- Co2Pt2Ni (Imm2, no. 44): PET-OMat-S (machine-learned potential) enthalpy of formation -0.04 eV per atom
- Sn2SSeTe2 (P1): DFT (r2SCAN) (remark: doubtful: it includes the strain energy of another functional's geometry) enthalpy of formation -0.22 eV per atom
- Ca2TeCl2 (P-3m1, no. 164): HSE06+D3(BJ) enthalpy of formation -2.35 eV per atom
- CoPd6Al (P4/mmm, no. 123): PET-OMat-S (machine-learned potential) (remark: not the ground state) enthalpy of formation -0.28 eV per atom
- ScInS3 (Cmc21): DFT (r2SCAN) (remark: doubtful: it includes the strain energy of another functional's geometry) enthalpy of formation -1.44 eV per atom
- Sc2AsSb (P4/mmm, no. 123): r²SCAN+SOC (remark: doubtful: it includes the strain energy of another functional's geometry) enthalpy of formation -1.30 eV per atom
- ZrTiSe4 (P2/m, no. 10): RPA@r²SCAN enthalpy of formation -1.33 eV per atom
- HfZr2Pt4Ge4 (Immm, no. 71): DFT (r2SCAN) enthalpy of formation -0.82 eV per atom
- Co3NiGe4 (Pm, no. 6): DFT (r2SCAN) enthalpy of formation -0.15 eV per atom
- Rb2MnFeC6N6 (Fm-3m, no. 225): SevenNet-0 (machine-learned potential) enthalpy of formation -0.23 eV per atom
- SnS3 (P4/nmm, no. 129): DFT (r2SCAN) enthalpy of formation 0.09 eV per atom
- Pb3ZnSe2Te2 (R-3m, no. 166): DFT (LDA) (remark: doubtful: it includes the strain energy of another functional's geometry) enthalpy of formation -0.36 eV per atom